Computed values

According to r2SCAN+rVV10, I4/mmm NbPd3(001) on I4/mmm Nd2O2Te(102) (remark: this method failed a lab check: work of separation) has a work of separation of 1.89 J/m².